Computed values

1. SrLaAgCu (F-43m), on the lattice of CaLaAgCu: WC density of states within about 0.2 eV of the Fermi energy 0.737 states/eV per atom, Fermi velocity averaged over the Fermi surface 4.174 10⁵ m/s
2. tetragonal AgCu2AuSn2 (I4mm): LDA density of states within about 0.2 eV of the Fermi energy 0.310 states/eV per atom
3. tetragonal Pt2CuAl (I4/mmm): optPBE-vdW density of states within about 0.2 eV of the Fermi energy 0.237 states/eV per atom, Fermi velocity averaged over the Fermi surface 9.723 10⁵ m/s, relative energy E_rel (reference: P4/mmm structure) -10.60 meV per atom
4. tetragonal YCuAl5 (P4/mmm): mBEEF density of states within about 0.2 eV of the Fermi energy 0.282 states/eV per atom
5. hexagonal TiNbGeC (P-6m2): LDA (VWN) density of states within about 0.2 eV of the Fermi energy 0.603 states/eV per atom
6. tetragonal LaScSe2 (P4/mmm): r2SCAN density of states within about 0.2 eV of the Fermi energy 0.731 states/eV per atom, Fermi velocity averaged over the Fermi surface 5.264 10⁵ m/s, isotropically averaged Drude plasma energy 5.151 eV, basal-plane Drude plasma energy ħω_p 5.144 eV, ωp ∥ c 5.164 eV, ρ × λ (directional average) 11.34 10⁻¹⁶ Ω m²
7. trigonal Pt3Si2 (P-3m1): MS-PBEl density of states within about 0.2 eV of the Fermi energy 0.378 states/eV per atom
8. tetragonal PtAgCu2 (P4mm): r2SCAN density of states within about 0.2 eV of the Fermi energy 0.315 states/eV per atom, Fermi velocity averaged over the Fermi surface 8.661 10⁵ m/s, isotropically averaged Drude plasma energy 6.899 eV, basal-plane Drude plasma energy ħω_p 7.045 eV, ωp ∥ c 6.596 eV, ρ × λ (directional average) 9.336 10⁻¹⁶ Ω m²
9. cubic Y3InO (Pm-3m): WC density of states within about 0.2 eV of the Fermi energy 0.551 states/eV per atom
10. monoclinic ZrTiSe4 (C2/m): rVV10 density of states within about 0.2 eV of the Fermi energy 0.201 states/eV per atom
11. hexagonal ScZr2Zn6 (P6/mmm): LDA density of states within about 0.2 eV of the Fermi energy 0.729 states/eV per atom
12. tetragonal CdCaTe2 (P4/mmm): LDA density of states within about 0.2 eV of the Fermi energy 0.307 states/eV per atom, Fermi velocity averaged over the Fermi surface 3.812 10⁵ m/s, GH 22.97 GPa, modulus of elasticity (Hill average) 59.97 GPa, single-crystal elastic constant C11 83.25 GPa, single-crystal elastic constant C12 47.11 GPa
13. tetragonal Ti3WIn2 (P4/mmm): r²SCAN+SOC density of states within about 0.2 eV of the Fermi energy 0.584 states/eV per atom
14. orthorhombic CaPd2Pt2Ag (Imm2): HSEsol density of states within about 0.2 eV of the Fermi energy 0.409 states/eV per atom
15. tetragonal La2TiNbGe2 (P-4m2), -1% biaxial strain in the (001) plane: AM05 density of states within about 0.2 eV of the Fermi energy 1.008 states/eV per atom, total energy per atom referenced to zero strain 1.811 meV per atom, average in-plane stress (σxx + σyy)/2 (tensile > 0) -1.396 GPa
16. monoclinic Si2GeAl (Cm): rMS-RPBEl density of states within about 0.2 eV of the Fermi energy 0.335 states/eV per atom, Fermi velocity averaged over the Fermi surface 9.022 10⁵ m/s